Simulation summary

When a Hf atom (in C6H17HfN3; bonded to 3 N and C, and to 2 O of the surface) of the adsorbed product of the step O-Hf(NMe2)3* + O → O-Hf(NMe2)2(NMeCH2)* + OH (earlier: Hf(NMe2)4 binds at O-H and loses NMe2 as HNMe2) on hydroxylated monoclinic HfO2(-111) surface (2.3 terminal OH/nm², 2.3 bridging OH/nm²) (surface coverage 0.76 nm⁻²) is calculated with PBEsol ΔSCF on r2SCAN+rVV10 geometries (remark: its lab check passed, but had no case like this; its calibration, in a metal, may not carry over; the product may have lower forms; less sure for a transition metal in a compound), the binding energy Eb of the hafnium 4f7/2 level with respect to the vacuum level of the surface without adsorbates (calibrated to one measured line) is 20.27 eV.